Calculated properties

Within r²SCAN+SOC, a (100)-oriented surface of orthorhombic In1 Pd3 [No. 59] (9.2 Å thick film) is found to have a density of states within about 0.2 eV of the Fermi level of 0.454 states/eV per atom.

A (0001)-oriented surface of rhombohedral As8 Ir1 Pd3 [No. 148] (6.9 Å thick film) was studied in r²SCAN+SOC, where its density of states within about 0.2 eV of the Fermi level equals 0.462 states/eV per atom.

Within PBEsol, a (110)-oriented surface of tetragonal Ir1 Ta8 [No. 139] (6.8 Å thick film) is found to have a density of states within about 0.2 eV of the Fermi level of 0.936 states/eV per atom.

Within HSEsol+SOC, a two-dimensional structure of rhombohedral Hf2 S3 Se3 Ta1 [No. 146] (1L) is found to have a density of states within about 0.2 eV of the Fermi level of 0.345 states/eV per atom.

A (001)-oriented surface of orthorhombic Au8 Cu1 In2 [No. 71] (11.8 Å thick film) was studied in HSE06, where its density of states within about 0.2 eV of the Fermi level equals 0.312 states/eV per atom.

Within HSE12s, a (10-10) film of Y3RhGa3Sn2 (about 12 Å thick (on the ordered crystal's own axes)) is found to have a density of states within about 0.2 eV of the Fermi level of 0.386 states/eV per atom.

A (010)-oriented surface of orthorhombic Nb5 Te1 [No. 65] (13.7 Å thick film) was studied in TASK, where its density of states within about 0.2 eV of the Fermi level equals 0.807 states/eV per atom.

trigonal Co2 P2 Ti1 [No. 164] was studied in HSE06, where its density of states within about 0.2 eV of the Fermi level equals 0.344 states/eV per atom.

Within HSE12s, a (100)-oriented surface of monoclinic As1 Pd2 Te1 [No. 14] (8.1 Å thick film) is found to have a density of states within about 0.2 eV of the Fermi level of 0.301 states/eV per atom.

Within optPBE-vdW, a (100)-oriented surface of tetragonal Pt2 Si2 Zr1 [No. 129] (3.9 Å thick film) (remark: doubtful) is found to have a density of states within about 0.2 eV of the Fermi level of 0.720 states/eV per atom.

tetragonal Al3 Mn2 Ni1 [No. 123] was studied in optB86b-vdW, where its density of states within about 0.2 eV of the Fermi level equals 0.547 states/eV per atom, its spin polarisation near the Fermi level equals -21.02 % and its largest spin moment on one atom equals 2.356 μB.

Within PBEsol, a (001)-oriented surface of orthorhombic Ge1 In4 S3 [No. 59] (8.5 Å thick film) is found to have a density of states within about 0.2 eV of the Fermi level of 0.171 states/eV per atom.